First-principles data

At the DD-PBE0 on HSE06 geometries level, gold in an interstitial position in 4H-SiC (4H polytype, charge +2, spin 1/2, about Cs symmetry, nucleus: Au with 4 C at 2.04 to 2.38 Å and 1 Si at 2.31 Å, part of the defect, 2.1 Å from the atom with the most spin) (remark: transition-metal guests' couplings missed their lab check; rough, as it's sensitive to the k-mesh; the orbital term is left out, and may be large) shows an isotropic HFCC of gold-197 of -18.6 MHz and a dipolar part T of the ¹⁹⁷Au hyperfine coupling (A∥ = a_iso + 2T) of 21.4 MHz. At the HSE06 level, Au on Ti's site in tetragonal SrTiO3 (I4/mcm) (charge -2, spin 1/2, about C1 symmetry, nucleus: Au with 6 O at 2.09 to 2.33 Å, part of the defect and with the most spin) (remark: transition-metal guests' couplings missed their lab check; this charge is never the stable one; some of the distortion may be the host's own; the orbital term is left out, and may be large) shows an isotropic HFCC of gold-197 of -177 MHz and a dipolar part T of the ¹⁹⁷Au hyperfine coupling (A∥ = a_iso + 2T) of -26.0 MHz. According to r2SCAN on HSE06 geometries, Au on Si's site next to In on Si's site in diamond cubic Si (Fd-3m) (charge -1, spin 1/2, about Cs symmetry, nucleus: Au with 3 Si at 2.35 to 2.39 Å and 1 In at 2.74 Å, part of the defect, 2.38 Å from the atom with the most spin) (remark: transition-metal guests' couplings missed their lab check; the orbital term is left out, and may be large) has an isotropic HFCC of gold-197 of -36.1 MHz and a dipolar part T of the ¹⁹⁷Au hyperfine coupling (A∥ = a_iso + 2T) of 17.9 MHz.